First-principles data

formula; symmetry; case; measured; functional; remark; result
rutile SnO₂; -; ε_[001] = -1%, uniaxial; -; DFT (LDA); -; "E_strain 1.229 meV atom⁻¹; uniaxial normal stress (compression negative) -3.378 GPa"
Cd4Se3S; Pm-3m; +1% biaxial strain in the (001) plane; -; DFT (LDA); doubtful; D(E) averaged from about 0.2 eV below to about 0.2 eV above EF 0.193 states/eV per atom
W₄S₃Se₅; Pm; -; -; GW (G0W0@PBE); -; calculated Eg^dir 1.499 eV
In₅GaN₆; P31m; -; -; rev-vdW-DF2; -; volume per atom 15 Å3/atom
ScAl₅WO₁₂; P1; -; -; DFT (PBE); -; CBM effective mass 3.20 m_0
WMoO₆; Pmm2; -; -; DFT (PBE); -; volume per atom 14 Å3/atom
In3AsSb2; Cm; P1 order with 50% unlike pairs; -; DFT (PBE); -; "density ρ 5.373 g/cm³; mean distance to the closest neighbouring atom 2.759 angstrom; cell parameter a 7.941 angstrom; lattice parameter b 13.76 angstrom; c-axis lattice parameter 7.955 angstrom; interaxial angle β in the conventional cell 109.4 deg"
B1 AlN; -; -; AlN (P63mc): formation enthalpy -318 kJ/mol (298.15 K); DFT (PBE); -; formation enthalpy -1.2 eV atom⁻¹
Si5C3; P-43m; -3% biaxial strain in the (001) plane; -; Tersoff (force field); -; "E_strain 32.94 meV atom⁻¹; mean in-plane stress (negative in compression) -14.31 GPa"
TiMo4Cr3N8; P3m1; -; -; DFT (r2SCAN); -; D(E) averaged from about 0.4 eV below to about 0.4 eV above EF 0.537 states/eV per atom
GeHfN₂; R-3m; -; -; rVV10; -; CBM effective mass 0.64 m_0
zinc-blende InP; -; -; band gap 1.35 eV (sphalerite, at Γ); GW (G0W0@PBE); -; calculated Eg^dir 1.374 eV
Pt₂Ni₂SiGe₃; Pm; ε_[001] = +1%, uniaxial; -; DFT (PBEsol); -; "first-shell Pt bond distance (max.) 2.926 angstrom; mean transverse strain ε_trans -0.323 %"
CoAg; Pm-3m; -; -; DFT (PBEsol); -; "Fermi-level density of states 0.907 states/eV per atom; ⟨vF⟩ 3.480 10⁵ m/s; spin polarization near the Fermi level -69.32 %; largest single-site spin moment (m_max) 1.654 μB; energy relative to the Cmmm phase 49.78 meV atom⁻¹"
GeSiO4; Cmmm; -1.6% uniaxial strain along [100]; -; DFT (PBEsol); -; "direction-averaged hole mass mh (harmonic mean) 1.232 m_0; E_strain 3.758 meV atom⁻¹; uniaxial normal stress (compression negative) -8.371 GPa"
W3MoS8; P-6m2; -; -; GFN1-xTB (tight binding); -; direction-averaged hole mass mh (harmonic mean) 0.703 m_0
RbGaCuN₂; P-4m2; under uniaxial strain of +3% in the [001] direction, other dimensions fixed; -; DFT (PBE); -; "D(E) averaged from about 0.2 eV below to about 0.2 eV above EF 0.783 states/eV per atom; E_strain 3.846 meV atom⁻¹; uniaxial normal stress (compression negative) 2.152 GPa"
CsKMgSe₂; P-4m2; constrained to the CsKMgTe₂ lattice; -; DFT (r2SCAN); doubtful; direction-averaged hole mass mh (harmonic mean) 2.062 m_0
CdSn₃O₄; -; isolated sheet; -; LAK; -; CBM effective mass 2.75 m_0
SrGaAl₂Si; P-3m1; -; -; PET-MAD-S 1.6 (machine-learned potential); -; formation enthalpy -0.3 eV atom⁻¹
Ba₂TiZrO₆; P4/mmm; ε_[100] = +2%, uniaxial; -; DFT (r2SCAN); -; calculated Eg^dir 2.715 eV
Sn₃Ge₃N₈; Pm; (100) biaxial strain, ε = +0.75%; -; DFT (PBE); -; calculated Eg^dir 0.516 eV
Li₂MgMnPd₄; R-3m; (0001) biaxial strain, ε = -3.6%; -; DFT (PBEsol); -; "cell parameter a 4.125 angstrom; c-axis lattice parameter 21.61 angstrom; density ρ 8.115 g/cm³; mean distance to the closest neighbouring atom 2.540 angstrom; shortest Mg–neighbor distance in the first coordination shell 2.571 angstrom; first-shell Mg bond distance (max.) 2.705 angstrom"
TaW3Ag; Cm; -2% uniaxial strain along [001]; -; EAM (force field); -; volume per atom 17 Å3/atom